Simulation summary

Zn2InPN4 (Pmn21), electrons by r2SCAN + SOC -> Seebeck coefficient at 900 K (doping 1e+18 per cm³) -471 μV/K, Seebeck coefficient at 900 K (doping 1e+19 per cm³) -276 μV/K, Seebeck coefficient at 900 K (doping 1e+20 per cm³) -112 μV/K
orthorhombic trilithium hexafluorogallate (Pna2₁, No. 33) by r2SCAN -> nearest neighbours (Li–F) 1.86 Å, nearest neighbours (Ga–F) 1.87 Å
orthorhombic In₂Ga₃As₃S₃ (Pmm2, No. 25), p-type transport by r2SCAN + SOC -> Seebeck coefficient at 900 K (doping 1e+18 per cm³) 701 μV/K, Seebeck coefficient at 900 K (doping 1e+19 per cm³) 505 μV/K, Seebeck coefficient at 900 K (doping 1e+20 per cm³) 308 μV/K, Seebeck coefficient at 900 K (doping 1e+21 per cm³) 118 μV/K
Pb2B2O5 (P1) by r2SCAN (remark: signs depend on the cell's orientation) -> second-harmonic coefficient (d23) 0.89 pm/V, second-harmonic coefficient (d32) -0.68 pm/V, second-harmonic coefficient (d11) -0.54 pm/V, second-harmonic coefficient (d22) -0.06 pm/V
monoclinic LaCoC₂ (Cc, No. 9), electrons as charge carriers by r2SCAN + SOC (remark: The undoped crystal's own electrons and holes change the coefficient by 10 μV/K or more up to 10²⁰ per cm³ at 300 K, up to 10²¹ at 600 K and up to 10²¹ at 900 K, and the second set's often at heavier doping and lower temperature too. Those values hang on the gap, and on giving electrons and holes the same relaxation time. r2SCAN usually makes a gap too narrow. HSE06 gives these bands a gap of 0.31 eV) -> Seebeck coefficient at 600 K (doping 1e+18 per cm³) -28 μV/K, Seebeck coefficient at 600 K (doping 1e+19 per cm³) -31 μV/K, Seebeck coefficient at 600 K (doping 1e+20 per cm³) -57 μV/K, Seebeck coefficient at 600 K (doping 1e+21 per cm³) -126 μV/K
monoclinic Cr₃Se₃S (Cm, No. 8), at 300 K by r2SCAN -> frequency below which heat is carried in 100 nm grains (50%) 76 cm-1, frequency below which heat is carried in 100 nm grains (90%) 141 cm-1
CdO (P63mc), holes by r2SCAN + SOC (remark: The undoped crystal's own electrons and holes change the coefficient by 10 μV/K or more up to 10¹⁹ per cm³ at 300 K, up to 10²⁰ at 600 K and up to 10²⁰ at 900 K, and the second set's often at heavier doping and lower temperature too. Those values, of which some even have their sign reversed, hang on the gap, and on giving electrons and holes the same relaxation time. r2SCAN usually makes a gap too narrow. HSE06 gives these bands a gap of 1.03 eV) -> Seebeck coefficient at 300 K (doping 1e+18 per cm³) -117 μV/K, Seebeck coefficient at 300 K (doping 1e+19 per cm³) 282 μV/K, Seebeck coefficient at 300 K (doping 1e+20 per cm³) 242 μV/K, Seebeck coefficient at 300 K (doping 1e+21 per cm³) 100 μV/K
monoclinic iron orthotantalate (C2/m, No. 12) by r2SCAN+U and HSE06 -> static dielectric constant 16.6
monoclinic Ga₂TiO₅ (P2₁, No. 4) by r2SCAN -> refractive indices for light polarised (at θ = 22° from z and φ = 180° from x) 2.065, refractive indices for light polarised (along b) 2.080, refractive indices for light polarised (at θ = 68° from z and φ = 0° from x) 2.088
monoclinic CrP₂O₈ (C2/c, No. 15) by r2SCAN -> mean phonon frequency (Cr) 338 cm-1, mean phonon frequency (P) 616 cm-1, mean phonon frequency (O) 512 cm-1
NdTm3S6 (P21/m) by r2SCAN -> rms displacement along one axis (S, 0 K) 5.0 pm, rms displacement along one axis (S, 300 K) 8.7 pm, rms displacement along one axis (Nd, 0 K) 3.5 pm, rms displacement along one axis (Nd, 300 K) 8.2 pm, rms displacement along one axis (Tm, 0 K) 3.4 pm, rms displacement along one axis (Tm, 300 K) 8.6 pm
CaGeO3 wollastonite (P-1), holes by r2SCAN + SOC (remark: The holes are so heavy that they may hop rather than move in bands, which the calculation assumes) -> Seebeck coefficient at 300 K (doping 1e+18 per cm³) 732 μV/K, Seebeck coefficient at 300 K (doping 1e+19 per cm³) 534 μV/K, Seebeck coefficient at 300 K (doping 1e+20 per cm³) 335 μV/K, Seebeck coefficient at 300 K (doping 1e+21 per cm³) 135 μV/K
Pd8In2Se (P4/mmm) by r2SCAN -> vibrational free energy (50 K) 24 meV/atom, vibrational free energy (100 K) 19 meV/atom, vibrational free energy (200 K) -5 meV/atom, vibrational free energy (298 K) -40 meV/atom, vibrational free energy (600 K) -190 meV/atom, vibrational free energy (1000 K) -450 meV/atom
P2O5 (Fdd2) by r2SCAN -> refractive indices for light polarised (along a) 1.568, refractive indices for light polarised (along b) 1.579, refractive indices for light polarised (along c) 1.534 [measured: refractive index 1.589 (O-form, orthorhombic, at 589 nm, greatest principal value), refractive index 1.578 (orthorhombic, at 589 nm, middle principal value, metastable phase)]
tetragonal silver gallium ditelluride (P4̄m2, No. 115) by r2SCAN + SOC (remark: The undoped crystal's own electrons and holes change the coefficient by 10 μV/K or more up to 10¹⁹ per cm³ at 300 K, up to 10¹⁹ at 600 K and up to 10²⁰ at 900 K, and the second set's often at heavier doping and lower temperature too. Those values, of which some even have their sign reversed, hang on the gap, and on giving electrons and holes the same relaxation time. r2SCAN usually makes a gap too narrow. HSE06 gives these bands a gap of 0.31 eV) -> undoped Seebeck coefficient (a, 300 K) -95 μV/K, undoped Seebeck coefficient (a, 600 K) -104 μV/K, undoped Seebeck coefficient (a, 900 K) -91 μV/K, undoped Seebeck coefficient (c, 300 K) -56 μV/K, undoped Seebeck coefficient (c, 600 K) -88 μV/K, undoped Seebeck coefficient (c, 900 K) -80 μV/K
orthorhombic Zr₃Ni₄Ge₄ (Immm, No. 71) by r2SCAN + SOC (remark: The undoped crystal's own electrons and holes change the coefficient by 10 μV/K or more up to 10²⁰ per cm³ at 300 K, up to 10²¹ at 600 K and up to 10²¹ at 900 K, and the second set's often at heavier doping and lower temperature too. Those values hang on the overlap, and on giving electrons and holes the same relaxation time. HSE06 gives these bands no gap) -> undoped carriers of each sign (300 K) 6e+20 per cm³, undoped carriers of each sign (600 K) 8.5e+20 per cm³, undoped carriers of each sign (900 K) 1.2e+21 per cm³
tetragonal Pr₂Mn₂O₃Se₂ (I4/mmm, No. 139) by r2SCAN and HSE06 -> static dielectric constant 24.5
orthorhombic CaMg₂ZnF₈ (Cmmm, No. 65), at 300 K by r2SCAN -> lattice thermal conductivity (a) 6.5 W/(m K), lattice thermal conductivity (b) 4.8 W/(m K), lattice thermal conductivity (c) 7.7 W/(m K)
hexagonal strontium zinc oxysulfide (P6₃mc, No. 186) by r2SCAN -> rms displacement at 298 K (Sr, c) 0.115 Å, rms displacement at 298 K (Sr, perpendicular to c) 0.086 Å, rms displacement at 298 K (Zn, c) 0.091 Å, rms displacement at 298 K (Zn, perpendicular to c) 0.109 Å, rms displacement at 298 K (O, c) 0.092 Å, rms displacement at 298 K (O, perpendicular to c) 0.099 Å
tetragonal BaAuSn₃ (I4mm, No. 107) by PBEsol + SOC -> plasma energy (a) 5.1 eV, plasma energy (c) 2.1 eV
BeCdSn2P4 (I-4) by r2SCAN -> isochoric specific heat at 298 K 0.358 J/(g K)
monoclinic Sr₂ZnAsN (P2₁/m, No. 11), p-type transport by HSE06 + SOC -> Seebeck coefficient at 900 K (doping 1e+18 per cm³) 592 μV/K, Seebeck coefficient at 900 K (doping 1e+19 per cm³) 394 μV/K, Seebeck coefficient at 900 K (doping 1e+20 per cm³) 205 μV/K, Seebeck coefficient at 900 K (doping 1e+21 per cm³) 50 μV/K
cubic Sr₂RuH₆ (Fm3̄m, No. 225), p-type transport by r2SCAN + SOC (remark: The holes are so heavy that they may hop rather than move in bands, which the calculation assumes) -> Seebeck coefficient at 300 K (doping 1e+18 per cm³) 801 μV/K, Seebeck coefficient at 300 K (doping 1e+19 per cm³) 603 μV/K, Seebeck coefficient at 300 K (doping 1e+20 per cm³) 405 μV/K, Seebeck coefficient at 300 K (doping 1e+21 per cm³) 211 μV/K
tetragonal Pt₁₂Si₅ (I4/m, No. 87), Pt(4f) photoemission peak, reference: platinum, in space group 225 by r2SCAN -> binding energy from the Fermi level 71.83 eV, binding energy shift 0.76 eV, initial state part of the shift 0.16 eV, screening part of the shift 0.60 eV
cubic Cu₃CrS₄ (P4̄3m, No. 215) by r2SCAN (remark: without LO-TO splitting) -> highest zone-center phonon 428 cm-1
monoclinic Ni₂VO₃(PO₄) (Cm, No. 8) by r2SCAN+U and HSE06 -> static dielectric constant 10.6
trigonal ZnTiTeO₆ (P3̄1c, No. 163), at 600 K by r2SCAN -> lattice thermal conductivity 1.9 W/(m K), isotopically pure lattice thermal conductivity 1.9 W/(m K), lattice thermal conductivity in 100 nm grains 1.7 W/(m K), lattice thermal diffusivity 0.54 mm²/s, isochoric heat capacity 3.41 MJ/(m³ K), heat capacity weighted anharmonic linewidth percent of frequency 6.6
orthorhombic Sr₂MgZrS₅ (Cmc2₁, No. 36) by r2SCAN (remark: signs depend on the cell's orientation) -> electrons' part of the Pockels coefficient (r51) 0.18 pm/V, electrons' part of the Pockels coefficient (r33) -0.21 pm/V, electrons' part of the Pockels coefficient (r23) -0.43 pm/V, electrons' part of the Pockels coefficient (r13) 0.15 pm/V, electrons' part of the Pockels coefficient (r42) -0.50 pm/V
SrP (P-62m) by r2SCAN (remark: signs depend on the cell's orientation) -> second-harmonic coefficient (d11) -3.45 pm/V
tetragonal Zn₂MnWN₄ (I4̄2m, No. 121) by r2SCAN and HSE06 -> strongest infrared line 699 cm-1, strongest infrared line's intensity 4051 km/mol, total infrared intensity 8415 km/mol, highest polar longitudinal frequency 820 cm-1
antifluorite lithia by r2SCAN -> Frohlich binding (hole) 385 meV, Frohlich binding (electron) 176 meV
hexagonal W₃MoSe₈ (P6̄m2, No. 187), at 300 K by r2SCAN+rVV10 -> median speed (heat carriers along the worst direction) 1.3 km/s, median lifetime (heat carriers along the worst direction) 190 ps